DFT results

When Ir16SiO31 (R3) is calculated with GGA-PBEsol, the lattice constant a is 13.99 Å and the lattice constant c is 8.320 Å.